Computed values

## cubic MgZnAl4Te8 [#216]
HSE06@PBE results
calculated smallest direct gap: 1.399 eV

## rhombohedral InGaAsBi [#160]
PET-OMAD-S (machine-learned potential) results
bulk modulus: 45 GPa

## cubic Ca2HfZrO6 [#225]
SevenNet-0 (machine-learned potential) results
formation energy: -3.2 eV/atom

## tetragonal WPt [#129]
DFT-LDA results
density: 20.95 g/cm³
mean distance to the nearest neighbour: 2.696 Å
lattice constant a: 2.719 Å
lattice constant c: 8.126 Å
mean distance from the Pt site to its 14 nearest neighbours: 2.924 Å

## TiSnS4 [P2/m], on the lattice of HfSnS4
rVV10 results
lowest optical phonon at the zone centre (negative if imaginary): -120.9 cm⁻¹

## trigonal Sr2H3I [#164], -2% uniaxial strain along [1-100]
DFT (PBE) results
lowest optical phonon at the zone centre (negative if imaginary): 65.87 cm⁻¹
mean electronic relative permittivity: 4.561
long-wavelength refractive index (mean over directions): 2.136

## CsCl-type MgPd, +3% uniaxial strain along [001]
DFT-LDA results
density of states within about 0.2 eV of the Fermi level: 0.382 states/eV per atom
mean Fermi velocity: 6.325 10⁵ m/s
uniaxial stress, positive in tension: -1.784 GPa

## tetragonal TeMoO6 [#123]
PET-OMAD-S (machine-learned potential) results
volume: 14 Å³/atom

## cubic CuAl3 [#221]
DFT-LDA results
bulk modulus: 105 GPa

## tetragonal In2O2Te [#139]
LAK results
density of states within about 0.2 eV of the Fermi level: 0.183 states/eV per atom

## orthorhombic HfSn2SiO8 [#35], -1.5% uniaxial strain along [010]
DFT (PBEsol) results
hole mass (harmonic mean over directions): 1.623 m_e
energy relative to the unstrained cell: 3.827 meV/atom
uniaxial stress, positive in tension: -7.061 GPa

## cubic K2SnBr6, on the lattice of K2SeBr6
DFT (PBE) results
remark: doubtful
hole mass (harmonic mean over directions): 1.135 m_e